Simulation summary

Crystal	Space group	System	Method	Remark	Result
diffusion of the Al self-interstitial in bulk NiAl	-	-	DFT-PBEsol	the same calculation in r2SCAN missed its lab check; the defect's lowest form includes an antisite, and might come apart	migration barrier 0.33 eV
Ti2AlC	#194	vacancy-assisted Ca migration, substitutional on the Al site, paired with V_Al	PBEsol on r2SCAN geometries	not checked against measurements; a structure wasn't relaxed in its final electronic state; activation energies built on it missed their lab check	migration barrier (within the (001) plane) 0.82 eV; top of the highest hop in which the guest moves (above the lowest guest-vacancy pair) 0.40 eV
NbB2	#191	vacancy-assisted Sb migration, substitutional on the Nb site, paired with V_Nb	RPBE on r2SCAN geometries	not checked against measurements; activation energies built on it missed their lab check	migration barrier (within the (001) plane) 5.14 eV; upper bound on the migration barrier (in all three dimensions) 7.54 eV; top of the highest hop in which the guest moves (above the lowest guest-vacancy pair) 1.74 eV
HfB2	#191	vacancy-assisted Ni migration, substitutional on the Hf site, paired with V_Hf	DFT (r2SCAN)	not checked against measurements; a lower path may be missing; activation energies built on it missed their lab check	migration barrier (within the (001) plane) 4.30 eV; top of the highest hop in which the guest moves (above the lowest guest-vacancy pair) 4.30 eV
diffusion of the interstitial F along the Σ5 (310)[001] symmetric tilt grain boundary in CsCl-type RhAl	-	-	RPBE	not checked against measurements	migration barrier (along [001]) 0.75 eV; migration barrier (along [1-30]) 2.75 eV; migration barrier in the easiest direction minus the bulk's 0.22 eV; migration barrier in the easiest direction minus the bulk's, plus the segregation energy -2.60 eV
WSi2	#139	vacancy-assisted Pd migration, substitutional on the Si site, paired with V_Si	DFT (r2SCAN)	not checked against measurements; activation energies built on it missed their lab check	migration barrier (within the (001) plane) 0.61 eV; upper bound on the migration barrier (in all three dimensions) 2.26 eV; top of the highest hop in which the guest moves (above the lowest guest-vacancy pair) 0.20 eV
ZrSi2	#63	Li hopping between interstitial positions, unit cell chosen so that c < a < b	PBEsol on r2SCAN geometries	not checked against measurements	migration barrier (within the (010) plane) 2.03 eV; upper bound on the migration barrier (in all three dimensions) 3.85 eV; solution energy at the highest saddle (against bulk Li) 2.94 eV
Pd2Si	P-62m	Os migration by the interstitial mechanism	DFT (r2SCAN)	not checked against measurements; the whole cell distorts, so it may depend on the cell's size	migration barrier (within the (001) plane) 2.44 eV; migration barrier (in all three dimensions) 3.23 eV; solution energy at the highest saddle (against bulk Os) 4.10 eV; migration barrier as a true interstitial, never resting on a host atom's site 3.04 eV
diffusion of the Ta vacancy along the Σ13 (31-40) twin boundary in WC-type TaN	-	-	DFT (r2SCAN)	not checked against measurements	migration barrier (along [0001]) 1.15 eV; migration barrier (along [5-720]) 3.96 eV; migration barrier in the easiest direction minus the bulk's -0.90 eV; migration barrier in the easiest direction minus the bulk's, plus the segregation energy -2.00 eV
Mo3Si	Pm-3n	Y migration by the vacancy mechanism, on Mo's site, paired with a vacancy of Mo	optB86b-vdW on r2SCAN geometries	not checked against measurements; activation energies built on it missed their lab check	migration barrier (along [010]) 4.25 eV; upper bound on the migration barrier (in all three dimensions) 4.31 eV; top of the highest hop in which the guest moves (above the lowest guest-vacancy pair) 4.25 eV
W2C	#162	Sb hopping between interstitial positions	PBEsol on r2SCAN geometries	not checked against measurements; a lower, disordered structure isn't counted	migration barrier (within the (001) plane) 0.95 eV; upper bound on the migration barrier (in all three dimensions) 3.15 eV; solution energy at the highest saddle (against bulk Sb) 9.17 eV
NiSi2	#225	Mn hopping between interstitial positions	DFT (r2SCAN)	not checked against measurements	migration barrier (in all three dimensions) 3.68 eV; solution energy at the highest saddle (against bulk Mn) 4.09 eV
Nb4N3	#139	vacancy-assisted Ga migration, substitutional on the Nb site, paired with V_Nb	PBEsol on r2SCAN geometries	not checked against measurements; activation energies built on it missed their lab check	migration barrier (within the (001) plane) 3.62 eV; upper bound on the migration barrier (in all three dimensions) 4.06 eV; top of the highest hop in which the guest moves (above the lowest guest-vacancy pair) 1.58 eV
TiSi2	#63	Sn hopping between interstitial positions, a < c < b	RPBE on r2SCAN geometries	not checked against measurements	migration barrier (along [001]) 2.02 eV; migration barrier (within the (010) plane) 2.02 eV; migration barrier (in all three dimensions) 2.97 eV; solution energy at the highest saddle (against bulk Sn) 7.66 eV
HfC	Fm-3m	Li migration by the vacancy mechanism, on Hf's site, paired with a vacancy of Hf	PBEsol on r2SCAN geometries	not checked against measurements; activation energies built on it missed their lab check	migration barrier (in all three dimensions) 5.24 eV; top of the highest hop in which the guest moves (above the lowest guest-vacancy pair) 2.49 eV
Al3Sc	Pm-3m	Ca migration by the vacancy mechanism, on Al's site, paired with a vacancy of Al	PBEsol on r2SCAN geometries	not checked against measurements; activation energies built on it missed their lab check	migration barrier (in all three dimensions) 1.39 eV; top of the highest hop in which the guest moves (above the lowest guest-vacancy pair) 1.39 eV